* amorphous Ga-Zn-O with Ga:Zn = 5:1, Zn atom (neighbours O at 1.99, 1.99, 2.01 and 2.48 Å; H at 1.71 Å; nearest metal Ga at 2.82 Å; 1.71 Å from the defect) at interstitial H (charge -1; as H on metal; nearest metals Zn at 1.7 Å, Ga at 1.7 Å, Zn at 2.5 Å, Ga at 2.9 Å and Ga at 3.1 Å): r2SCAN meta-GGA (remark: such values missed their lab check; a learned potential made the glass; usually not the lowest form at this charge) C_Q(⁶⁷Zn) 19.2 MHz, quadrupole asymmetry parameter η 0.53
* amorphous In-Ga-Zn oxide (In:Ga:Zn = 4:2:3), Zn atom (bonded to 3 O and 1 H; to 5 O without the defect; 1.82 Å from the defect) at an O vacancy with one H 2.2 Å away (charge -1; as H on metal; the missing O was bonded to 1 In, 1 Ga and 2 Zn; the metals nearest to the vacant site are Zn at 1.4 Å, Ga at 1.5 Å, Zn at 2.0 Å, In at 2.4 Å and Zn at 3.4 Å): r2SCAN meta-GGA (remark: such values missed their lab check; a learned potential made the glass; it may ionize in a larger cell; metals trap two of the electrons, and in HSE06 such forms are almost never as stable as charge +1; the sign means little, as η is near 1) C_Q(⁶⁷Zn) 14.7 MHz, quadrupole asymmetry parameter η 0.90
* amorphous In-Ga-Zn oxide (In:Ga:Zn = 1:3:6), Zn atom (bonded to 4 O; 2.66 Å from the defect) at an O vacancy holding two H (charge +2; as one H on metal and a hydroxyl; the missing O was bonded to 4 Zn; nearest metals Zn at 1.8 Å, Zn at 2.1 Å, Zn at 2.7 Å, Zn at 2.9 Å and Ga at 3.5 Å): LAK on r²SCAN geometries (remark: such values missed their lab check; a learned potential made the glass) C_Q(⁶⁷Zn) 17.4 MHz
* amorphous Ga-Zn-O with Ga:Zn = 2:1, Zn atom (bonded to 4 O at 1.93 to 2.11 Å), defect-free, melt-quenched sample 3: LAK on r²SCAN geometries (remark: such values missed their lab check; a learned potential made the glass) C_Q(⁶⁷Zn) 50.6 MHz
* amorphous In-Zn-O with In:Zn = 1:3, Zn atom (bonded to 4 O; 2.58 Å from the defect) at interstitial H (charge -1; as H on metal; nearest metals In at 1.8 Å, Zn at 2.5 Å, Zn at 2.6 Å, Zn at 2.7 Å and Zn at 3.2 Å): HSE06 on r²SCAN geometries (remark: such values missed their lab check; a learned potential made the glass; usually not the lowest form at this charge; the sign means little, as η is near 1) C_Q(⁶⁷Zn) -14.8 MHz
* amorphous In-Zn-O with In:Zn = 1:5, Zn atom (bonded to 4 O; 2.35 Å from the defect) at interstitial H (charge +1; as a hydroxyl; nearest metals Zn at 2.3 Å, Zn at 2.4 Å, Zn at 2.5 Å, Zn at 2.6 Å and Zn at 3.1 Å): LAK on r²SCAN geometries (remark: such values missed their lab check; a learned potential made the glass) C_Q(⁶⁷Zn) 20.4 MHz
* In-Ga-Zn oxide (amorphous, 1:2:1 metal atomic ratio), Zn atom (bonded to 3 O; to 4 O without the defect; 1.81 Å from the defect) at an O vacancy (charge 0; the missing O was bonded to 2 Ga and 2 Zn; nearest metals Ga at 1.3 Å, Zn at 1.8 Å, Zn at 2.0 Å, Ga at 2.4 Å and Ga at 3.2 Å): HSE06 on r²SCAN geometries (remark: such values missed their lab check; a learned potential made the glass; includes a lasting rearrangement of the glass) C_Q(⁶⁷Zn) 30.0 MHz
* amorphous Ga-Zn-O with Ga:Zn = 1:5, Zn atom (bonded to 4 O at 1.92 to 2.05 Å) (the lower in coupling of 2 such), defect-free, melt-quenched sample 6: r²SCAN with semicore states (remark: such values missed their lab check; a learned potential made the glass) C_Q(⁶⁷Zn) 12.7 MHz
* amorphous InGaZnO4, Zn atom (bonded to 3 O; 3.50 Å from the defect) at an O vacancy holding one H (charge -1; as H on metal; the missing O was bonded to 2 Ga and 1 Zn; nearest metals Ga at 1.4 Å, Zn at 1.9 Å, Ga at 2.3 Å, Ga at 3.0 Å and Zn at 3.4 Å): HSE06 on r²SCAN geometries (remark: such values missed their lab check; a learned potential made the glass; it may ionize in a larger cell; metals trap two of the electrons, and in HSE06 such forms are almost never as stable as charge +1) C_Q(⁶⁷Zn) 52.3 MHz
* amorphous In-Zn oxide (In:Zn = 2:1), Zn atom (bonded to 4 O at 1.98 to 2.02 Å), defect-free, quenched sample 6: LAK on r²SCAN geometries (remark: such values missed their lab check; a learned potential made the glass) C_Q(⁶⁷Zn) 21.4 MHz
* amorphous Ga-Zn oxide (Ga:Zn = 1:2), Zn atom (bonded to 4 O at 1.96 to 2.07 Å), defect-free, quenched sample 7: r²SCAN with semicore states (remark: such values missed their lab check; a learned potential made the glass) C_Q(⁶⁷Zn) 21.7 MHz
* In-Ga-Zn oxide (amorphous, 5:1:6 metal atomic ratio), Zn atom (bonded to 4 O; 2.44 Å from the defect) at interstitial H (charge +1; as a hydroxyl; nearest metals Zn at 2.4 Å, Ga at 2.6 Å, Zn at 2.6 Å, Zn at 2.7 Å and In at 2.8 Å): LAK on r²SCAN geometries (remark: such values missed their lab check; a learned potential made the glass; the sign means little, as η is near 1) C_Q(⁶⁷Zn) -12.2 MHz
* In-Ga-Zn oxide (amorphous, 1:1:2 metal atomic ratio), Zn atom (bonded to 4 O; 3.31 Å from the defect) at an O vacancy (charge 0; the missing O was bonded to 1 Ga and 3 Zn; nearest metals Ga at 1.4 Å, Zn at 1.7 Å, Zn at 1.7 Å, Zn at 2.3 Å and Zn at 3.3 Å): LAK on r²SCAN geometries (remark: such values missed their lab check; a learned potential made the glass) C_Q(⁶⁷Zn) -22.7 MHz
* amorphous Ga-Zn-O with Ga:Zn = 1:1, Zn atom (bonded to 5 O; 2.71 Å from the defect) at interstitial H (charge -1; as H on metal; nearest metals Ga at 1.6 Å, Ga at 2.5 Å, Zn at 2.7 Å, Ga at 2.8 Å and Zn at 3.0 Å): LAK on r²SCAN geometries (remark: such values missed their lab check; a learned potential made the glass; usually not the lowest form at this charge; includes a lasting rearrangement of the glass) C_Q(⁶⁷Zn) 26.2 MHz
* amorphous In-Zn-O with In:Zn = 1:1, Zn atom (neighbours O at 1.92, 1.94 and 2.03 Å; H at 1.77 Å; nearest metal Zn at 2.73 Å; 1.77 Å from the defect) at an O vacancy holding one H (charge +1; as H on metal; the missing O was bonded to 1 In and 3 Zn; nearest metals Zn at 2.0 Å, In at 2.2 Å, Zn at 2.3 Å, In at 3.0 Å and Zn at 3.1 Å): HSE06 on r²SCAN geometries (remark: such values missed their lab check; a learned potential made the glass; includes a lasting rearrangement of the glass) C_Q(⁶⁷Zn) -13.8 MHz, quadrupole asymmetry parameter η 0.48
* In-Ga-Zn oxide (amorphous, 2:1:3 metal atomic ratio), Zn atom (bonded to 4 O at 1.97 to 2.07 Å), defect-free, melt-quenched sample 7: LAK on r²SCAN geometries (remark: such values missed their lab check; a learned potential made the glass) C_Q(⁶⁷Zn) -17.5 MHz
* In-Ga-Zn oxide (amorphous, 2:3:1 metal atomic ratio), Zn atom (bonded to 5 O at 1.92 to 2.23 Å), defect-free, melt-quenched sample 5: r²SCAN with semicore states (remark: such values missed their lab check; a learned potential made the glass) C_Q(⁶⁷Zn) 23.7 MHz
* amorphous In-Ga-Zn oxide (In:Ga:Zn = 1:4:1), Zn atom (bonded to 3 O and 1 H; to 5 O without the defect; 1.71 Å from the defect) at an O vacancy holding two H (charge +2; as one H on metal and a hydroxyl; the missing O was bonded to 1 In, 1 Ga and 2 Zn; nearest metals Zn at 1.9 Å, Zn at 2.0 Å, Ga at 2.2 Å, In at 2.4 Å and Ga at 3.5 Å): LAK on r²SCAN geometries (remark: such values missed their lab check; a learned potential made the glass; the structure isn't a minimum in HSE06) C_Q(⁶⁷Zn) -24.6 MHz
* amorphous In-Zn-O with In:Zn = 1:2, Zn atom (bonded to 5 O; to 4 O without the defect; 3.15 Å from the defect) at an O vacancy (charge +2; the missing O was bonded to 1 In and 3 Zn; nearest metals Zn at 2.0 Å, Zn at 2.1 Å, Zn at 2.5 Å, In at 2.8 Å and In at 2.9 Å): HSE06 on r²SCAN geometries (remark: such values missed their lab check; a learned potential made the glass; includes a lasting rearrangement of the glass) C_Q(⁶⁷Zn) 14.9 MHz
* amorphous In-Zn-O with In:Zn = 5:1, Zn atom (bonded to 4 O; 3.36 Å from the defect) at an O vacancy (charge 0; the missing O was bonded to 3 In; nearest metals In at 1.8 Å, In at 1.9 Å, In at 2.2 Å, Zn at 3.4 Å and Zn at 3.5 Å): HSE06 on r²SCAN geometries (remark: such values missed their lab check; a learned potential made the glass; it may ionize in a larger cell; includes a lasting rearrangement of the glass) C_Q(⁶⁷Zn) 14.4 MHz
* amorphous In-Ga-Zn oxide (In:Ga:Zn = 1:3:2), Zn atom (bonded to 5 O; to 4 O without the defect; 3.26 Å from the defect) at interstitial H (charge -1; as H on metal; nearest metals In at 1.8 Å, In at 2.3 Å, Ga at 2.4 Å, Ga at 2.7 Å and Ga at 3.1 Å): r2SCAN meta-GGA (remark: such values missed their lab check; a learned potential made the glass; usually not the lowest form at this charge; includes a lasting rearrangement of the glass) C_Q(⁶⁷Zn) 36.6 MHz, quadrupole asymmetry parameter η 0.09
* In-Ga-Zn oxide (amorphous, 4:1:1 metal atomic ratio), Zn atom (bonded to 5 O at 1.97 to 2.16 Å), defect-free, melt-quenched sample 5: LAK on r²SCAN geometries (remark: such values missed their lab check; a learned potential made the glass; the sign means little, as η is near 1) C_Q(⁶⁷Zn) -18.8 MHz
* In-Ga-Zn oxide (amorphous, 3:1:1 metal atomic ratio), Zn atom (bonded to 4 O; 3.97 Å from the defect) at an O vacancy holding one H (charge +1; as H on metal; the missing O was bonded to 2 In and 2 Zn; nearest metals Zn at 1.9 Å, Zn at 1.9 Å, In at 2.1 Å, In at 2.5 Å and Zn at 3.7 Å): r2SCAN meta-GGA (remark: such values missed their lab check; a learned potential made the glass) C_Q(⁶⁷Zn) 18.8 MHz, quadrupole asymmetry parameter η 0.69
* In-Ga-Zn oxide (amorphous, 3:2:1 metal atomic ratio), Zn atom (bonded to 4 O; 3.93 Å from the defect) at interstitial H (charge +1; as a hydroxyl; nearest metals Ga at 2.3 Å, Zn at 2.5 Å, Ga at 2.7 Å, In at 2.7 Å and Ga at 3.0 Å): r2SCAN meta-GGA (remark: such values missed their lab check; a learned potential made the glass; the sign means little, as η is near 1) C_Q(⁶⁷Zn) -19.8 MHz, quadrupole asymmetry parameter η 0.93